r2SCAN predicts that hexagonal cadmium selenide (CdSe) (space group P63mc) (hexagonal wurtzite, shear plane (10-10), shear direction [-12-10], cell otherwise free to deform) has a ΔV/V_0 at shear strain γ = 21% of -2.9 %, a ΔV/V_0 at shear strain γ = 24.5% of -4.1 %, a ΔV/V_0 at shear strain γ = 28% of -5.3 %, a ΔV/V_0 at shear strain γ = 31.5% of -6.6 % and a ΔV/V_0 at shear strain γ = 35% of -7.9 %.